DFT results

Q: What does DFT (r2SCAN) give for Hf₆O₂N (P3̄1m)?
A: The crystal density is 13.43 g/cc, the formation energy with respect to competing phases is 46 meV per atom, the cohesive energy (E_coh) is 7.11 eV per atom and the total DOS at the Fermi energy is 0.24 per eV per atom.

Task: estimate the DFT (r2SCAN) result for ZnAl₂SiN₄ (Pmn2₁).
Answer: crystal density 4.08 g/cc, formation energy with respect to competing phases -6 meV per atom and cohesive energy (E_coh) 5.36 eV per atom

Task: estimate the DFT (r2SCAN) result for Mo₃B₂ (P4/mbm).
Answer: crystal density 9.04 g/cc, formation energy with respect to competing phases 19 meV per atom, cohesive energy (E_coh) 6.24 eV per atom and total DOS at the Fermi energy 0.47 per eV per atom
Experiment gives Mo3B2 (P4/mbm) a density of 9.071 g/cm³ (X-ray density).

Task: estimate the DFT (r2SCAN) result for NaBa₄Y₂B₈O₁₈Cl₃ (P4₂nm).
Answer: crystal density 3.79 g/cc and cohesive energy (E_coh) 6.32 eV per atom

Task: estimate the optB86b-vdW result for Y₂InTe₄ (R3̄m).
Answer: crystal density 5.70 g/cc, formation energy with respect to competing phases 86 meV per atom and total DOS at the Fermi energy 0.60 per eV per atom

Task: estimate the DFT (r2SCAN) result for Li₂AuSn₂ (I4₁/amd).
Answer: crystal density 7.16 g/cc, formation energy with respect to competing phases -33 meV per atom, cohesive energy (E_coh) 3.07 eV per atom and total DOS at the Fermi energy 0.252 per eV per atom

Task: estimate the DFT (r2SCAN) result for LiCa₃Al₆O₁₂ (R3m).
Answer: crystal density 2.21 g/cc, formation energy with respect to competing phases 87 meV per atom and cohesive energy (E_coh) 6.01 eV per atom

Q: What does DFT (r2SCAN) give for HfTa₂Nb₄ (I4/mmm)?
A: The crystal density is 11.61 g/cc, the formation energy with respect to competing phases is 47 meV per atom, the cohesive energy (E_coh) is 6.81 eV per atom and the total DOS at the Fermi energy is 1.45 per eV per atom.

Task: estimate the DFT (r2SCAN) result for Li₂Pd (P6/mmm).
Answer: crystal density 4.82 g/cc, formation energy with respect to competing phases -23 meV per atom, cohesive energy (E_coh) 2.76 eV per atom and total DOS at the Fermi energy 0.23 per eV per atom

Task: estimate the DFT (r2SCAN) result for orthorhombic LuNiO₃.
Answer: crystal density 9.18 g/cc, formation energy with respect to competing phases -23 meV per atom, cohesive energy (E_coh) 6.00 eV per atom and total DOS at the Fermi energy 0.13 per eV per atom

Q: What does r2SCAN+rVV10 give for InO(NO₃) (P1̄)?
A: The crystal density is 4.26 g/cc, the formation energy with respect to competing phases is 24 meV per atom and the cohesive energy (E_coh) is 4.06 eV per atom.

Q: What does DFT (r2SCAN) give for SiP (P6₃/mmc)?
A: The crystal density is 2.28 g/cc, the formation energy with respect to competing phases is -54 meV per atom and the cohesive energy (E_coh) is 4.21 eV per atom.
Experiment gives SiP (Cmc21) a density of 2.4 g/cm³ (powder).

Q: What does DFT (r2SCAN) give for DyCu2Ge2 (I4/mmm)?
A: The crystal density is 8.72 g/cc, the formation energy with respect to competing phases is -42 meV per atom and the total DOS at the Fermi energy is 0.22 per eV per atom.

Task: estimate the r2SCAN+rVV10 result for MgTaRu₂ (Fm3̄m).
Answer: crystal density 11.34 g/cc, formation energy with respect to competing phases 9 meV per atom, cohesive energy (E_coh) 6.23 eV per atom and total DOS at the Fermi energy 0.70 per eV per atom

Task: estimate the r2SCAN+U result for BaNi₄O₈ (R3̄m).
Answer: crystal density 4.68 g/cc and formation energy with respect to competing phases 48 meV per atom

Task: estimate the r2SCAN+rVV10 result for ordered Sn₀.₅Ge₀.₅Te (R3m).
Answer: crystal density 6.25 g/cc, formation energy with respect to competing phases 29 meV per atom and cohesive energy (E_coh) 3.26 eV per atom

Q: What does r2SCAN+rVV10 give for NaBiTeSe (F4̄3m)?
A: The crystal density is 6.28 g/cc, the formation energy with respect to competing phases is 10 meV per atom and the cohesive energy (E_coh) is 2.95 eV per atom.

Task: estimate the r2SCAN+rVV10 result for PbSn₇O₁₆ (P2).
Answer: crystal density 7.47 g/cc, formation energy with respect to competing phases 16 meV per atom and cohesive energy (E_coh) 4.86 eV per atom

Task: estimate the DFT (r2SCAN) result for MgZrO₃ (R3c).
Answer: crystal density 4.73 g/cc, formation energy with respect to competing phases 48 meV per atom and cohesive energy (E_coh) 6.57 eV per atom

Task: estimate the DFT (r2SCAN) result for NaYMg₂S₄ (P3̄m1).
Answer: crystal density 2.63 g/cc, formation energy with respect to competing phases 48 meV per atom and cohesive energy (E_coh) 4.41 eV per atom

Task: estimate the DFT (r2SCAN) result for TiNbRe₂ (Fm3̄m).
Answer: crystal density 13.65 g/cc, formation energy with respect to competing phases -13 meV per atom, cohesive energy (E_coh) 6.99 eV per atom and total DOS at the Fermi energy 0.49 per eV per atom

Task: estimate the DFT (r2SCAN) result for CaSc₂O₄ (Imma).
Answer: crystal density 3.49 g/cc and cohesive energy (E_coh) 6.62 eV per atom
Measurements on CaSc2O4 (Pnma) find a density of 3.89 g/cm³.

Task: estimate the DFT (r2SCAN) result for ZnSb₂O₆ (P3̄1m).
Answer: crystal density 6.42 g/cc, formation energy with respect to competing phases 79 meV per atom and cohesive energy (E_coh) 4.15 eV per atom
In experiments on ZnSb2O6 (ordonezite, P42/mnm), the density is 6.64 g/cm³.

Task: estimate the r2SCAN+rVV10 result for Ti₂Ta₃ (R3̄m).
Answer: crystal density 12.02 g/cc, formation energy with respect to competing phases 71 meV per atom, cohesive energy (E_coh) 6.90 eV per atom and total DOS at the Fermi energy 1.30 per eV per atom